First-principles data

tetragonal YCu$_{2}$Ge$_{2}$ (space group I4/mmm) was studied in r²SCAN, where its shear modulus μ equals 61.6 GPa, its Young's modulus equals 156 GPa, its ν equals 0.27, its ρ equals 7.19 g cm⁻³, its bulk modulus B equals 111 GPa and its A$_{U}$ equals 0.10.
tetragonal SrAg$_{2}$GaGe (space group I4mm) was studied in r²SCAN, where its shear modulus μ equals 29.9 GPa, its Young's modulus equals 77.9 GPa, its ν equals 0.30, its ρ equals 6.86 g cm⁻³, its bulk modulus B equals 66.0 GPa and its A$_{U}$ equals 0.54.
Within r²SCAN, Hf6AuIn (space group Pm-3) is found to have a shear modulus μ of 68.2 GPa, a Young's modulus of 172 GPa, a ν of 0.26, a ρ of 13.8 g cm⁻³, a bulk modulus B of 121 GPa and an A$_{U}$ of 0.41.
Within r²SCAN, rhombohedral Mg$_{3}$N$_{2}$ (space group R$\bar{3}$c) is found to have a shear modulus μ of 85.6 GPa, a Young's modulus of 208 GPa, a ν of 0.22, a ρ of 2.80 g cm⁻³, a bulk modulus B of 121 GPa and an A$_{U}$ of 0.12. Measurements on Mg3N2 (body-centred cubic, Ia-3) find a density of 2.71 g/cm³.
Within r²SCAN, alpha-Ba$_{2}$ZrF$_{8}$ is found to have a shear modulus μ of 27.5 GPa, a Young's modulus of 70.9 GPa, a ν of 0.29, a ρ of 5.31 g cm⁻³, a bulk modulus B of 52.1 GPa and an A$_{U}$ of 0.36.
monoclinic BaSr$_{3}$Ca$_{8}$ (space group Cm) was studied in r²SCAN, where its shear modulus μ equals 7.2 GPa, its Young's modulus equals 18.5 GPa, its ν equals 0.29, its ρ equals 2.08 g cm⁻³, its bulk modulus B equals 14.8 GPa and its A$_{U}$ equals 3.8.
Within r²SCAN, hexagonal Zr$_{2}$Ni$_{12}$P$_{7}$ (space group P$\bar{6}$) is found to have a shear modulus μ of 81.4 GPa, a Young's modulus of 216 GPa, a ν of 0.33, a ρ of 7.42 g cm⁻³, a bulk modulus B of 207 GPa and an A$_{U}$ of 0.01.
Within r²SCAN, Zr4AlC2Sb (space group P-6m2) is found to have a shear modulus μ of 81.6 GPa, a Young's modulus of 204 GPa, a ν of 0.25, a ρ of 6.31 g cm⁻³, a bulk modulus B of 134 GPa and an A$_{U}$ of 0.11.
Within r2SCAN+rVV10, rhombohedral CsK$_{2}$Ag$_{3}$Bi$_{2}$ (space group R$\bar{3}$m) is found to have a shear modulus μ of 12.1 GPa, a Young's modulus of 30.6 GPa, a ν of 0.26, a ρ of 6.03 g cm⁻³, a bulk modulus B of 21.5 GPa and an A$_{U}$ of 0.49.
orthorhombic LaMgPtAl (space group Cmc2$_{1}$) was studied in r²SCAN, where its shear modulus μ equals 36.9 GPa, its Young's modulus equals 95.2 GPa, its ν equals 0.29, its ρ equals 7.31 g cm⁻³, its bulk modulus B equals 74.7 GPa and its A$_{U}$ equals 0.46.
orthorhombic La$_{3}$Ir$_{2}$Pt$_{2}$Ge$_{4}$ (space group Immm) was studied in r²SCAN, where its shear modulus μ equals 50.9 GPa, its Young's modulus equals 135 GPa, its ν equals 0.32, its ρ equals 10.7 g cm⁻³, its bulk modulus B equals 126 GPa and its A$_{U}$ equals 0.12.
Within r²SCAN, tetragonal ScCoBN (space group P4/nmm) is found to have a shear modulus μ of 126 GPa, a Young's modulus of 318 GPa, a ν of 0.27, a ρ of 5.39 g cm⁻³, a bulk modulus B of 227 GPa and an A$_{U}$ of 0.19.